thermal ALD of TaN on N-terminated ε-TaN(10-11) from Ta(N(CH3)2)5, then H2, then NH3, doses: 10 Pa for 2 s then 100 Pa for 10 s then 100 Pa for 10 s, with 5 s purges
functional: a mean-field microkinetic model on RPBE//rev-vdW-DF2 (worse than guessing on published processes)
remark: this model missed its lab check; the model lacks some of a nitride's states, so a lack of growth may be false; the model has no sink for the precursor's carbon, so any that stays limits growth; no growth of TaN; that may be false, as this functional puts deposition too far uphill; the amount may depend on the film's assumed reach
net N growth per cycle (400 °C): 0.00 atoms/nm²
net Ta growth per cycle (400 °C): 0.00 atoms/nm²